Simulation summary

Within optB88-vdW//rev-vdW-DF2, star-C4 adsorbed on Ru(10-15) (star-C4: three bare carbon atoms around a fourth) (remark: the same calculation in rev-vdW-DF2 missed its lab check) is found to have a formation energy with CH4(g) and H2(g) as reference states of 6.28 eV.
Interstitial Mn in diamond cubic Si (Fd-3m) (charge 0, spin 3/2, about C3v symmetry) was studied in r2SCAN on HSE06 geometries, where its total spin-up minus spin-down population of the Mn atoms equals 3.19 electrons and its total spin-up minus spin-down population of the Si atoms equals -0.19 electrons.
Within RPBE//rev-vdW-DF2, CH3N* → CH2N* + H* on the Si-terminated TaSi2(10-12) surface (remark: the surface itself rearranges) is found to have an activation barrier relative to the adsorbed reactant of 1.17 eV.
the electron-induced heterolytic cleavage SnCl3(OAc) → SnCl2(OAc)⁺ + Cl⁻ in the gas phase was studied in ωB97M-V//ωB97X-D3(BJ) (remark: not checked against measurements), where its thermochemical threshold E_th(0 K) equals 7.54 eV.